First-principles data

compound & space group & method & heat of formation [eV/atom] \\
\hline
trigonal Mg$_{2}$PI & P3m1 & DFT-LDA & -0.7 \\